Computed values

r2SCAN run on TiAu2 (space group I4/mmm), (101) surface, 6.3 Å film finished: magnetic moment = 0.37 μ_B/atom
SG4 run on WC-type TaN, substitutional Zn impurity at the Ta site (ZnTa), 1 in 18 finished: average DOS within approximately ±0.4 eV of the Fermi level = 0.215 states/eV per atom
PBEsol+DMFT run on CoNi2Cu2Al5 (space group P4mm) finished: largest persistent d-electron local moment in the paramagnet = 0.274 μB, maximum equal-time d-shell moment = 1.313 μB, QP mass enhancement = 1.344
HISS run on Sr5N2S2 (space group C2/m), (010) surface, 4.9 Å film finished: VBM depth below vacuum = 3.81 eV
optB88-vdW run on monoclinic RbGeF2Cl (space group P2_1/m), (010) face, 12.0 Å film finished: VBM depth below vacuum = 6.04 eV
r2SCAN run on Cu12Al3Sn (space group P-6m2) finished: average DOS within approximately ±0.4 eV of the Fermi level = 0.274 states/eV per atom
MACE-MPA-0+D3(BJ) (machine-learned potential) run on triclinic CaMgP2Te5Se (space group P1) finished: B0 = 23 GPa
PET-OMat-S (machine-learned potential) run on rhombohedral intermetallic TaNb6Co6 (space group R-3m) finished: lowest optical phonon frequency at Γ (imaginary shown as negative) = 78.10 cm-1